First-principles data

Ca3RhPd (Fmmm, no. 69) | r²SCAN | resistivity times mean free path along worst axis 28.4 ×10⁻¹⁶ Ω m²
Y5ZrP6 (C2/m, no. 12) | r²SCAN | resistivity times mean free path along worst axis 35.6 ×10⁻¹⁶ Ω m²
LaY2ScS4 (P2/m, no. 10) | r²SCAN | resistivity times mean free path along worst axis 12.3 ×10⁻¹⁶ Ω m²
La2PdIn (P4/mmm, no. 123) | r²SCAN | resistivity times mean free path along worst axis 23.2 ×10⁻¹⁶ Ω m²
Sr3Pd7Cu2 (R-3m, no. 166) | r²SCAN | resistivity times mean free path along worst axis 38.4 ×10⁻¹⁶ Ω m²
Y6P2Te3Se (C2/m, no. 12) | r2SCAN+rVV10 | resistivity times mean free path along worst axis 58.6 ×10⁻¹⁶ Ω m²
La5Ni6Al11 (Cmmm) | r²SCAN | resistivity times mean free path along worst axis 69.6 ×10⁻¹⁶ Ω m²
Ta4Nb3W (Pmna, no. 53) | r²SCAN | resistivity times mean free path along worst axis 5.21 ×10⁻¹⁶ Ω m²
Fe5Ni6Rh (Cmmm, no. 65) | r²SCAN | resistivity times mean free path along worst axis 10.3 ×10⁻¹⁶ Ω m² | spin polarisation of current 56 %
Fe6IrGe (P4/mmm) | r²SCAN | resistivity times mean free path along worst axis 11.7 ×10⁻¹⁶ Ω m² | spin polarisation of current 65 %
YMg2Bi2 (P-3m1, no. 164) | r2SCAN+rVV10 | resistivity times mean free path along worst axis 225 ×10⁻¹⁶ Ω m²
MnIrSi (P-62m, no. 189) | r²SCAN | resistivity times mean free path along worst axis 39.4 ×10⁻¹⁶ Ω m² | spin polarisation of current -30 %
TiAsSe (Immm, no. 71) | r²SCAN | resistivity times mean free path along worst axis 212 ×10⁻¹⁶ Ω m²
LaMgIn2Al (I-4m2) | r²SCAN | resistivity times mean free path along worst axis 25.0 ×10⁻¹⁶ Ω m²
Hf3Ti2Bi4 (C2/m, no. 12) | r²SCAN | resistivity times mean free path along worst axis 59.4 ×10⁻¹⁶ Ω m²
V2Rh3In (P4/mmm, no. 123) | r²SCAN | resistivity times mean free path along worst axis 19.5 ×10⁻¹⁶ Ω m²
ScFe6Ge6 (P6/mmm, no. 191) | r²SCAN | resistivity times mean free path along worst axis 27.1 ×10⁻¹⁶ Ω m²
Ag5Zn6Ga (Immm) | r²SCAN | resistivity times mean free path along worst axis 13.9 ×10⁻¹⁶ Ω m²
PbIr2O6 (P-31m, no. 162) | r²SCAN | resistivity times mean free path along worst axis 42.8 ×10⁻¹⁶ Ω m² | spin polarisation of current 84 %
La6SiSb2Te3 (C2/m, no. 12) | r2SCAN+rVV10 | resistivity times mean free path along worst axis 31.6 ×10⁻¹⁶ Ω m²
Y4Ni3Si (Pmm2) | r²SCAN | resistivity times mean free path along worst axis 55.8 ×10⁻¹⁶ Ω m²
SrAgIn (Pnma) | r²SCAN | resistivity times mean free path along worst axis 38.5 ×10⁻¹⁶ Ω m²
Y2Sc2BiP (I4mm, no. 107) | r²SCAN | resistivity times mean free path along worst axis 592 ×10⁻¹⁶ Ω m²
La2Pd3PtGe4 (P-4m2) | r²SCAN | resistivity times mean free path along worst axis 32.9 ×10⁻¹⁶ Ω m²